First-principles data

amorphous InGaZnO4 quenched at 270 K/ps, Zn atom (bonded to 4 O; 3.84 Å from the defect) at an O vacancy (charge +2; the missing O was bonded to 2 In and 1 Zn; nearest metals Zn at 2.0 Å, In at 2.5 Å, In at 2.6 Å, Zn at 2.8 Å and Zn at 3.0 Å) by HSE06 on r²SCAN geometries (remark: such values missed their lab check; a learned potential made the glass; includes a lasting rearrangement of the glass) → ⁶⁷Zn C_Q -29.0 MHz